First-principles data

We ran PBE0-D3(BJ) on the gas-phase reaction HfF3(OH) → HfF3 + OH and found that its reactant Hf-O distance to the leaving group is 1.889 Å, its total bond order to the leaving ligand (Wiberg-Mayer analysis) is 1.07, its inverse compliance constant of the breaking bond is 473 N/m, its total Bader charge of the departing ligand in the reactant complex is -0.65 e and its bond snapping energy (electronic, unrelaxed fragments) is 569 kJ/mol.